DFT results

We ran LDA (VWN) on InBSb2 (R3m) and found that its DOS near E_F (about ±0.2 eV) is 0.211 states/eV per atom and its mean carrier speed at the Fermi energy is 4.624 10⁵ m/s.
When a sheet of HfSnS2Te2 is calculated with RPBE, the DOS near E_F (about ±0.2 eV) is 0.251 states/eV per atom.
When CaTi₂Pb₂ (#129) is calculated with LAK, the DOS near E_F (about ±0.2 eV) is 1.206 states/eV per atom.
We ran MS2 on In (Im-3m) (-2% uniaxial strain along [111]) and found that its DOS near E_F (about ±0.2 eV) is 0.451 states/eV per atom, its mean carrier speed at the Fermi energy is 15.73 10⁵ m/s, its E_strained − E_unstrained is 0.449 meV per atom and its longitudinal stress in uniaxial tension (+) or compression (−) is -0.283 GPa.
When Co₃Pd (#187) is calculated with DFT-PBE, the DOS near E_F (about ±0.2 eV) is 0.964 states/eV per atom, the mean carrier speed at the Fermi energy is 3.034 10⁵ m/s, the electron spin polarization in an energy window around E_F is -67.28 % and the highest spin magnetic moment among all atomic sites is 1.788 Bohr magnetons.
We ran optB88-vdW on 3R-NbSe₂ (-1.5% biaxial strain in the (0001) plane) and found that its DOS near E_F (about ±0.2 eV) is 0.923 states/eV per atom, its mean carrier speed at the Fermi energy is 2.325 10⁵ m/s, its E_strained − E_unstrained is 5.528 meV per atom and its mean in-plane stress (negative in compression) is -2.776 GPa.
We ran AM05 on YPbPS (#123) (+1.2% biaxial strain in the (001) plane) and found that its DOS near E_F (about ±0.2 eV) is 0.068 states/eV per atom.
We ran DFT (LDA) on Ge₃C (#156) and found that its DOS near E_F (about ±0.2 eV) is 0.149 states/eV per atom.